{"formula": "freestanding HfO2 membrane with (110) faces and 6 cation layers, derived from the tetragonal P42/nmc polymorph", "case": "2 adsorbed HCl per face per 26 Å² surface unit cell, indices based on a 3.6 × 3.6 × 5.2 Å unit cell", "xc": "r²SCAN+rVV10", "remark": "not checked against measurements; it may have no barrier to the lower form; only metastable", "average bond distance in metal layer 1 counting inward from the surface (mean of top and bottom) [Å]": 2.191, "average bond distance in metal layer 2 counting inward from the surface (mean of top and bottom) [Å]": 2.152, "average bond distance in metal layer 3 counting inward from the surface (mean of top and bottom) [Å]": 2.141}
{"formula": "unsupported (-111) nanosheet comprising 5 cationic layers of m-Hf0.5Zr0.5O2 (P21/c)", "case": "alternate-plane Hf/Zr ordering, ε_biaxial = -3%, bare surfaces", "xc": "r²SCAN+rVV10", "remark": "not checked against measurements", "average bond length d_avg in cation layer 1 counted from the side where the vacuum level is higher [Å]": 2.093, "average bond length d_avg in cation layer 2 counted from the side where the vacuum level is higher [Å]": 2.111, "average bond length d_avg in cation layer 3 counted from the side where the vacuum level is higher [Å]": 2.111, "average bond length d_avg in cation layer 4 counted from the side where the vacuum level is higher [Å]": 2.112, "average bond length d_avg in cation layer 5 counted from the side where the vacuum level is higher [Å]": 2.092}
{"formula": "freestanding ZrO2 membrane with (100) faces and 8 cation layers, derived from the tetragonal P42/nmc polymorph", "case": "indices based on a 3.6 × 3.6 × 5.2 Å unit cell, -1.5% in-plane biaxial strain, no adsorbates", "xc": "r²SCAN+rVV10", "remark": "not checked against measurements; the film left that phase as it relaxed, and what it became depends on the search", "average bond distance in metal layer 1 counting inward from the surface (mean of top and bottom) [Å]": 2.109, "average bond distance in metal layer 2 counting inward from the surface (mean of top and bottom) [Å]": 2.139, "average bond distance in metal layer 3 counting inward from the surface (mean of top and bottom) [Å]": 2.122, "average bond distance in metal layer 4 counting inward from the surface (mean of top and bottom) [Å]": 2.133}